First-principles data

With a search for hops corrected in HSE06 (with a learned potential, which alone relaxed some or all structures), we obtain for FeK₂F₅ in C2/m, #12 (ion: F, by: vacancy, directions: 1) a HSE06 migration energy for vacancy-mediated F diffusion along the most favorable pathway of 0.11 eV.

Calculations on MgAgF₃ in R3̄c, #167 with a search for hops corrected in HSE06 (with a learned potential, which alone relaxed some or all structures) yield a HSE06 migration energy for vacancy-mediated F diffusion along the most favorable pathway of 0.411 eV.

With HSE06 (on a learned potential's structures, which DFT didn't relax again where its forces were small, with any size correction from that potential's own relaxations, and in HSE06's lattice), we obtain for NiPbF₆ in R3̄, #148 a HSE06 migration energy for vacancy-mediated F diffusion along the most favorable pathway of 0.789 eV.

With a search for hops corrected in HSE06 (with a learned potential, which alone relaxed some or all structures), we obtain for WLi₂F₆ in P3̄1m, #162 (ion: F, by: vacancy, directions: 1) a HSE06 migration energy for vacancy-mediated F diffusion along the most favorable pathway of 0.37 eV.

With a search for hops corrected in HSE06 (with a learned potential, which alone relaxed some or all structures), we obtain for Mg₂K₃F₇ in I4/mmm, #139 a HSE06 migration energy for vacancy-mediated F diffusion along the most favorable pathway of 0.379 eV.

Calculations on CrNa₂F₄ in P2₁/c, #14 with a search for hops corrected in HSE06 (with a learned potential, which alone relaxed some or all structures) yield a HSE06 migration energy for vacancy-mediated F diffusion along the most favorable pathway of 0.483 eV.